DFT results

According to linear response in PBEsol, YAl2Si2 (P-3m1) has an electron-phonon coupling λ of 0.26.